r2SCAN+rVV10 predicts that Sn(NEtMe)4 adsorbed on α-cristobalite SiO2(101) with 4.9 single silanols per nm² (molecularly adsorbed at 0.61 per nm²) has a smallest H-acceptor separation among surface-donated O-H···N hydrogen bonds of 1.67 Å, a largest Sn-N bond length change, adsorbed minus free molecule of 0.054 Å, a largest C-N bond length change, adsorbed minus free molecule of 0.028 Å and a largest C-H bond length change, adsorbed minus free molecule of -0.013 Å.
r2SCAN+rVV10 gives trimethyl(pyrrolidino)silane adsorbed on Si(100)-(2×1), with one OH and one H on each dimer, and every OH on the same side of the row (molecularly adsorbed at 0.85 per nm²) a smallest H-acceptor separation among surface-donated O-H···N hydrogen bonds of 1.57 Å, a largest Si-N bond length change, adsorbed minus free molecule of 0.042 Å, a largest C-N bond length change, adsorbed minus free molecule of 0.018 Å and a largest Si-C bond length change, adsorbed minus free molecule of -0.014 Å.
r2SCAN+rVV10 predicts that MeNH2 adsorbed on β-Si3N4(0001) with 6.0 NH2 and 6.0 NH per nm² (coverage 0.67 per nm², intact) has a minimum H···N distance of the N–H···N hydrogen bonds donated by the adsorbate of 2.34 Å, a largest N-H bond length change, adsorbed minus free molecule of 0.005 Å, a largest C-H bond length change, adsorbed minus free molecule of 0.004 Å and a largest C-N bond length change, adsorbed minus free molecule of -0.003 Å.
r2SCAN+rVV10 gives BuPO3H2 adsorbed on hydroxylated α-Al2O3(0001), with 15.3 bridging OH per nm² (molecularly adsorbed at 0.73 per nm²) a minimum H···O distance of the O–H···O hydrogen bonds donated by the adsorbate of 1.54 Å, a largest O-H bond length change, adsorbed minus free molecule of 0.064 Å and a largest P-O bond length change, adsorbed minus free molecule of -0.030 Å.
r2SCAN+rVV10 gives HCl on amorphous HfO$_2$ with 6.7 OH/nm² (molecularly adsorbed at 0.84 per nm²) (remark: one small patch, and a learned potential made the glass; at best metastable, as a reacted form is lower in r2SCAN+rVV10) a smallest H-acceptor separation among adsorbate-donated Cl-H···O hydrogen bonds of 1.42 Å and a largest Cl-H bond length change, adsorbed minus free molecule of 0.131 Å.
r2SCAN+rVV10 gives H$_2$O$_2$ adsorbed on a freestanding MoS$_2$ monolayer with one S vacancy per 16 top-layer S sites (molecularly adsorbed at 0.72 per nm²) (remark: at best metastable, as a reacted form is lower in r2SCAN+rVV10) a smallest H-acceptor separation among adsorbate-donated O-H···S hydrogen bonds of 2.60 Å, a largest O-H bond length change, adsorbed minus free molecule of 0.005 Å and a largest O-O bond length change, adsorbed minus free molecule of 0.001 Å.
r2SCAN+rVV10 gives EtI adsorbed on TiN(111), with a full layer of O in the places of the next N, and H on one O in three (coverage 1.08 per nm², intact) (remark: an idealized termination) a smallest H-acceptor separation among surface-donated O-H···I hydrogen bonds of 2.51 Å, a largest I-C bond length change, adsorbed minus free molecule of 0.011 Å, a largest C-H bond length change, adsorbed minus free molecule of 0.002 Å and a largest C-C bond length change, adsorbed minus free molecule of -0.001 Å.
r2SCAN+rVV10 predicts that PhSH adsorbed on hydroxylated anatase TiO2(001), with 4.7 terminal OH per nm² (molecularly adsorbed at 0.78 per nm²) (remark: the real surface's reconstruction is left out) has a smallest H-acceptor separation among surface-donated O-H···S hydrogen bonds of 2.19 Å and a largest S-C bond length change, adsorbed minus free molecule of 0.013 Å.
r2SCAN+rVV10 predicts that (3-aminopropyl)triethoxysilane adsorbed on amorphous Si2N2O with 1.7 NH2, 3.4 OH and 3.4 NH per nm² (molecularly adsorbed at 0.85 per nm²) (remark: one small patch, and a learned potential made the glass; the surface is metastable, as it has a lower form) has a smallest H-acceptor separation among surface-donated O-H···N hydrogen bonds of 1.50 Å.
r2SCAN+rVV10 predicts that aniline adsorbed on Si0.5Ge0.5(100), with OH on each dimer's Si and H on its Ge, on alternate sides of the row (molecularly adsorbed at 0.82 per nm²) (remark: one random arrangement of the alloy) has a smallest H-acceptor separation among surface-donated O-H···N hydrogen bonds of 1.97 Å and a largest C-N bond length change, adsorbed minus free molecule of 0.022 Å.
r2SCAN+rVV10 predicts that EtOH adsorbed on GaN(0001), with NH2 on three in four of the top Ga atoms and NH3 on the rest (molecularly adsorbed at 0.95 per nm²) (remark: the slab has an unscreened polarization field) has a smallest H-acceptor separation among adsorbate-donated O-H···N hydrogen bonds of 1.82 Å and a largest O-H bond length change, adsorbed minus free molecule of 0.028 Å.
r2SCAN+rVV10 gives NO on AlN(0001) with 75% of top Al sites capped by NH$_2$ and 25% by NH$_3$ (molecularly adsorbed at 1.00 per nm²) (remark: the slab has an unscreened polarization field) a closest H···N hydrogen-bonding contact, surface N-H as donor of 2.39 Å and a largest N-O bond length change, adsorbed minus free molecule of 0.010 Å.